Calculations on a substitutional Sn impurity at the Se site (Sn_Se) in Mg1 Se4 Zn3 in P-43m (atomically ordered alloy, each species in equilibrium with its pure elemental phase) with r²SCAN with HSE06 band edges (remark: not checked against measurements) yield a formation energy with the Fermi level at midgap of 4.27 eV and a preferred defect charge q with the electron chemical potential at mid-gap of 0.00 e. With DD-r²SCAN, we obtain for the Zn–vacancy complex (Zn_Ga–V_Ga) in IGZO (InGaZnO4) in P2/m (cation-ordered structure, total magnetic moment 0 μB for q = -2 and 1 μB for q = -3, metastable configuration at q = -2) (remark: one charge is never the lowest (negative U); may be a broken-symmetry spin state; the pair isn't bound at some charges; such values missed their lab check) a Franck–Condon shift dFC in charge state -2, from the geometry of charge state -3 of 1.04 eV, a HR factor, q = -2, starting at the q = -3 geometry of 38, an effective phonon frequency ħΩ for charge state -2 in the -2/-3 configuration coordinate diagram of 23 meV, a Franck–Condon shift dFC in charge state -3, from the geometry of charge state -2 of 1.38 eV, a HR factor, q = -3, starting at the q = -2 geometry of 53 and an effective phonon frequency ħΩ for charge state -3 in the -2/-3 configuration coordinate diagram of 23 meV. Calculations on the N–Si complex (N_O–Si_Y) in cubic yttria in Ia-3 (charge -2, C1 symmetry, local vibrational mode: the highest of 3, mainly a stretch of Si-N) with HSE06 at r²SCAN's lattice (remark: its lab check passed, but had no case like this) yield an ω_harm of 872 cm-1. Calculations on the reaction SiH2I2* → SiH2I* + I* on Co/Si-terminated CoSi(100) precovered with 1.9 (Cp) per nm² (cell cross-section 1.56 nm^2) with RPBE//rev-vdW-DF2 (remark: the barrier may be too high, as the path starts above the reactants' lowest state) yield a reverse activation energy relative to the separately adsorbed products of 0.99 eV and an Ea,app (from the gas-phase reactant) of -0.49 eV. With r2SCAN meta-GGA, we obtain for Zr diffusion along the Σ13 (320)[001] symmetric tilt grain boundary in fcc Cu (remark: this method missed its lab check) a total activation energy for diffusion along [001] of 1.48 eV and a total activation energy for diffusion along [2-30] of 2.17 eV. Calculations on the Ge–S complex (Ge_Si–S_Si) in diamond cubic silicon in Fd-3m (total magnetization (μB): 1 for q = +1, 0 for q = 0) with DD-r²SCAN (remark: such values missed their lab check) yield a Franck–Condon shift dFC in charge state +1, from the geometry of charge state 0 of 0.05 eV, a HR factor, q = +1, starting at the q = 0 geometry of 2.2, an effective phonon frequency ħΩ for charge state +1 in the +1/0 configuration coordinate diagram of 22 meV, a Franck–Condon shift dFC in charge state 0, from the geometry of charge state +1 of 0.04 eV, a HR factor, q = 0, starting at the q = +1 geometry of 2.3 and an effective phonon frequency ħΩ for charge state 0 in the +1/0 configuration coordinate diagram of 17 meV. Calculations on a surface Zr atom (bonded to 6 O, and to O of the adsorbate; 1.3 Å below the adsorbate-free surface's top heavy atom) beside intact adsorbed CO2 on clean m-ZrO2(-111) (at a coverage of 0.75/nm²) with r²SCAN on r²SCAN+rVV10 geometries yield a ground-state QTAIM charge of Zr of 2.66 e and a q_Bader(Zr) with the core hole (hole charge included) of 2.70 e. Calculations on an unsupported 1.11-nm-thick nanosheet with (10-10) faces, made of Al3 Ni2 in P-3m1 (10 atomic layers, symmetric Al termination) with PBEsol on rescaled r²SCAN geometries yield a DOS at EF of 0.265 states/(eV atom). With r2SCAN meta-GGA, we obtain for a metal with a share of the trapped electrons at interstitial H (charge -1; with two electrons trapped on metals) in amorphous In-Ga-Zn oxide (In:Ga:Zn = 2:1:3) (remark: such values missed their lab check; a learned potential made the glass; some sites may ionize in a larger cell; most sites include a lasting rearrangement of the glass; most sites are probably less stable than at charge +1) a ⁷¹Ga nuclear quadrupole coupling constant C_Q (mean absolute value, 5 sites with Ga in that position) of 22.6 MHz, a min abs(C_Q) of ⁷¹Ga for 5 sites with Ga as that atom of 14.4 MHz, a maximum magnitude of C_Q(⁷¹Ga) over 5 such Ga sites of 31.7 MHz and a standard deviation (1σ) of the magnitude of the ⁷¹Ga quadrupolar coupling constant C_Q over 5 sites where that atom is Ga of 7.8 MHz. With DFT (PBEsol), we obtain for randomly placed Al atoms on Cu sites in Cu2Al3 in P-3m1 (6.0 per 100 lattice sites, or 15% of the Cu sites) (remark: a cell changed shape, which a film might not allow; it may no longer have this structure) a minimum interatomic distance r_min for Cu-Cu pairs of 2.57 angstrom, a d_min(Cu–Al) of 2.36 angstrom and a minimum interatomic distance r_min for Al-Al pairs of 2.51 angstrom. With LAK on r²SCAN geometries, we obtain for an O atom (bonded to 2 Ga and 1 Zn; 3.23 Å from the defect) at an O vacancy holding two H (charge +2; as one H on metal and a hydroxyl; the missing O was bonded to 2 Ga and 1 Zn; nearest metals Ga at 1.6 Å, Zn at 2.7 Å, Ga at 2.8 Å, Ga at 2.8 Å and Ga at 3.1 Å) in amorphous In-Ga-Zn oxide (In:Ga:Zn = 1:2:1) (remark: such values missed their lab check; a learned potential made the glass) a ¹⁷O quadrupole coupling constant (C_Q) of 5.13 MHz. With r2SCAN meta-GGA, we obtain for a substitutional N impurity at the O site (N_O) in theta-aluminum oxide (O site with 3 Al ligands, mean bond length 1.79 Å, net spin moment 0 μB when the charge is +1 and 1 μB when it is 0) (remark: from an extrapolated curve; such values missed their lab check) a Franck–Condon shift dFC in charge state +1, from the geometry of charge state 0 of 1.31 eV and a HR factor, q = +1, starting at the q = 0 geometry of 17. With r²SCAN+rVV10, we obtain for the reaction NH2(surface) + HCl(g) → Cl(surface) + NH3(g) on GaN(10-10), with one NH2 on each top Ga and one H on each top N, after replacing 2.0 NH2 per nm² by Cl (0.99 nm² cell) (remark: not checked against measurements) a mean reaction energy between zero coverage and this coverage of -1.15 eV and a ΔEr averaged over the coverage interval starting at 1.0 nm⁻² and ending at this coverage of -1.15 eV. Calculations on the reaction SiH2I2* → SiHI2* + H* on Si-terminated PtSi(011) (axes b < a < c) precovered with 3.8 CH3 per nm² (cell cross-section 1.58 nm^2) with harmonic transition-state theory on optB88-vdW//rev-vdW-DF2 (remark: the same calculation in rev-vdW-DF2 missed its lab check on clean surfaces' barriers) yield a 200 °C forward rate constant, log10(k/s⁻¹) of 9.7, a 300 °C forward rate constant, log10(k/s⁻¹) of 10.1, a 400 °C forward rate constant, log10(k/s⁻¹) of 10.4 and a log10 kb (s⁻¹ per site, unit coverages) at 300 °C of -0.8. With harmonic transition-state theory on optB88-vdW//rev-vdW-DF2, we obtain for dissociation of adsorbed SiH3Cl into SiH3* and Cl* on the Ni/Si-terminated (111) surface of NiSi at a Cl precoverage of 6.9 nm⁻² (cell cross-section 1.16 nm^2) (remark: the same calculation in rev-vdW-DF2 missed its lab check on clean surfaces' barriers; the layer rearranges into a higher form than its reference, and a lower one may exist; the surface itself rearranges; DFT didn't follow the whole path) a log10 kb (s⁻¹ per site, unit coverages) at 300 °C of -3.1. Calculations on an In atom (bonded to 5 O; 3.65 Å from the defect) at an O vacancy holding one H (charge -1; as H on metal; the missing O was bonded to 3 In; nearest metals In at 1.8 Å, In at 2.2 Å, In at 2.2 Å, In at 2.9 Å and In at 3.6 Å) in a-InGaZnO (In:Ga:Zn = 10:1:1) with HSE06 on r²SCAN geometries (remark: such values missed their lab check, which had only other elements; a learned potential made the glass; it may ionize in a larger cell; metals trap two of the electrons, and in HSE06 such forms are almost never as stable as charge +1) yield a ¹¹⁵In quadrupole coupling C_Q (eQV_zz/h) of -236 MHz. With r²SCAN+rVV10, we obtain for the reaction Ni(NMe3)2* + 2 Cl* → NiCl2(NMe3)2(g) at the added Ni atom (originally bonded to 4 Cl) on NiCl2 (10-14) with one NiCl2 unit added (1.44 nm^2 surface supercell) (remark: not checked against measurements) an energy required for desorption of the etch product of 1.64 eV. With HSE06 hybrid DFT, we obtain for a near-interface oxygen interstitial in SiO2/4H-SiC(11-20) (interface 1, 1.7 Å into a-SiO2, charge 0: bonded to 1 O + 1 Si, charge -2: bonded to 2 Si) (remark: one site in one model; its rebonding leaves an atom further out short of a bond; its depth differs with its charge; this method missed its lab check; includes rebonding) a mass-weighted displacement ΔQ between charge states 0 and -1 of 19.6 amu^½ Å. Calculations on the recoil ejection of H2O from the surface of hydroxylated monoclinic HfO2(-111) (2.3 terminal and 2.3 bridging OH per nm²) with 0.8 HCl per nm² added (H2O recoiling as a unit along the outward normal, bound to the surface by 1 O–Hf bond, its O initially 0.59 Å below the uppermost atom, 1.31 nm² supercell at 0 K) with r²SCAN molecular dynamics (remark: not checked against measurements; may be off, as the trajectory didn't conserve energy well; the threshold for a recoil of one of its atoms alone could be quite different) yield a threshold recoil energy Eth of 1.62 eV and a threshold recoil energy normalized to the frozen-atom removal energy of 0.89. With r2SCAN meta-GGA, we obtain for a Si dangling bond (backed by three Si, a model of the Pb1 centre) near the interface of SiO2 on Si(001) (model 3) (1.0 Å into the Si from interface 1, total charge 0, reaction: Si-H → H in one of that atom's back bonds) (remark: one path at one site in one model; the same calculation in HSE06 missed its lab check) a forward barrier height of 1.91 eV, a reverse activation energy of 0.04 eV and an energy of reaction (final minus initial state) of 1.87 eV. Calculations on the band of the antisymmetric C-H stretch of CH3 bonded to C (one mode per cell) at the reacting site before the step Et* + H* → C2H6 (earlier: C2H6 dissociates at a bond to H) on clean Rh(111) (supercell cross-section 1.0 nm²) with rev-vdW-DF2 (remark: not checked against measurements) yield an IR intensity per cell from the dynamic dipole normal to the surface of 0.2 km/mol. Calculations on heavily tellurium-doped AlN (P63mc, 2.78% of the nitrogen replaced, 1.3×10²¹ dopant atoms/cm³) (neutral-dopant supercell, cell held at the pristine r2SCAN lattice, mirror-only site symmetry, spin-orbit coupling omitted) with LAK on r²SCAN geometries (remark: not checked against measurements; the valence band edge is ill-defined) yield a calculated mean height above the valence band edge of the minority-spin impurity band in the forbidden gap of 0.62 eV, a calculated onset of the impurity band in the gap (minority spin, VBM set to zero) of 0.22 eV, a calculated energy from the top of the valence band to the top of the minority-spin impurity band within the bandgap of 1.08 eV, an in-gap impurity band (IB) occupancy for minority spin of 100 %, a dopant (Te) contribution to the spin-minority defect band in the gap of 40 % and a contribution of the atoms neighboring Te to the minority-spin in-gap impurity band of 8 %. With r²SCAN ΔSCF on HSE06 geometries, we obtain for an O atom (bonded to 1 Si at 1.61 Å and 1 Al at 1.75 Å with an angle of 118°; 2.4 Å from the defect's centre; 0.4 Å into the amorphous SiO2 from the interface) at an O vacancy with added H (charge -1; 1.4 Å into the amorphous Al2O3 from the interface) in a stack of bilayer of a-Al2O3 on top of a-SiO2 (remark: atoms' shifts narrowly missed their lab check; one small model of the interface; includes a wider rearrangement of the stack) a change in the same atom's O 1s binding energy on introducing the defect of -0.52 eV. With r2SCAN meta-GGA, we obtain for an In atom (bonded to 5 O; 3.60 Å from the defect) at an O vacancy with one H 2.7 Å away (charge -1; as H on metal; the missing O was bonded to 3 In and 1 Zn; the metals nearest to the vacant site are In at 1.5 Å, In at 2.1 Å, Zn at 2.2 Å, In at 2.4 Å and In at 3.7 Å) in amorphous In-Zn oxide (In:Zn = 2:1) (remark: not checked against measurements; a learned potential made the glass; it may ionize in a larger cell; metals trap two of the electrons, and in HSE06 such forms are almost never as stable as charge +1; without the cell's charged background, about 0.2 eV higher per unit of positive charge; with the core hole its sign may differ) an initial-state In 1s binding energy relative to the average for indium in the defect-free film of 0.26 eV and an initial-state In 1s core-level binding energy shift relative to the same atom in the defect-free structure of 0.02 eV. With PBEsol on r²SCAN geometries, we obtain for vacancy-mediated Ca diffusion in rhodium silicide (RhSi) in Pnma (Si sublattice, paired with V_Si, lattice parameters b < a < c, rich limits at the elemental references or the onset of spontaneous vacancy formation, other compounds not considered) (remark: the same calculation in r2SCAN missed its lab check; an upper bound; diffusion in real samples may be far faster) a diffusion activation energy at the equilibrium vacancy concentration under Rh-rich conditions of 2.27 eV and a diffusion activation energy at the equilibrium vacancy concentration under Si-rich conditions of 4.04 eV. Calculations on the reaction Al(N(CH3)2)* + H* → Al* + HN(CH3)2* on Al/Cu-terminated η2-CuAl(001) (axes b < c < a) with RPBE//rev-vdW-DF2 (remark: this method puts whole depositions too far uphill) yield a ΔE of reaction with adsorbates at infinite separation of 0.04 eV. Calculations on the activated complex for nitrogen diffusion into the (111) face of molybdenum (5.8 atoms of N per nm² adsorbed (3 per cell), weakest-bound atom between its most favourable site at most 2.15 Å below the surface and its most favourable site 2.15–4.3 Å below, the others remaining on the surface) with rev-vdW-DF2 yield a maximal host-lattice displacement u_max produced jointly by all N atoms in the cell of 0.45 angstrom and an elastic energy stored in the cell's host lattice by all its nitrogen atoms of 2.27 eV. With r²SCAN with semicore states, we obtain for an O atom (bonded to 3 In and 1 Zn at 2.14 to 2.19 Å) in a-InGaZnO (In:Ga:Zn = 5:1:3) (no defects, quench #6) (remark: such values missed their lab check; a learned potential made the glass) a ¹⁷O quadrupole coupling constant (C_Q) of -2.68 MHz. With RPBE, we obtain for He interstitial migration in body-centered cubic tantalum (path: the lowest for long-range travel) (remark: the same calculation in PBEsol missed its lab check) an activation volume for migration (positive when the barrier increases with pressure) of 0.3 Å^3, a minimum ∂Em/∂ε_biax over orientations, (110) plane, tensile strain positive of -14 meV/%, a strain derivative of the migration barrier for biaxial strain in the (110) plane (tensile positive), maximum over orientations of 10 meV/% and a strain sensitivity of the diffusion (migration) barrier, ∂Em/∂ε, uniaxial stress along [100], tension positive of -1 meV/%. With DD-RSH-CAM, we obtain for a substitutional Sc impurity at the Sr site (Sc_Sr) in cubic STO (remark: this method missed its lab check on levels) a 300 K emission peak width (FWHM) for capture of a VBM hole by the 0 charge state of 0.72 eV. With DFT-LDA, we obtain for polar orthorhombic (Pca21) Hf0.25Zr0.75O2 with Al on 6.25% of the cation sites and compensating vacancies on 1.56% of the O sites (fully relaxed Zr23Hf7Al2O63 supercell, one special quasi-random structure) (remark: not checked against measurements) a unit-cell dimension a of 5.184 angstrom, a lattice constant b of 4.989 angstrom and a unit-cell edge c of 5.013 angstrom. With B2GP-PLYP-D3(BJ)//ωB97X-D3(BJ), we obtain for the gas-phase dissociative ionization e⁻ + V(NtBu)H3 → V(NtBu)H2⁺ (rearranged) + H + 2 e⁻ (remark: not checked against measurements; spin-contaminated) a thermochemical threshold at 0 K of 9.22 eV.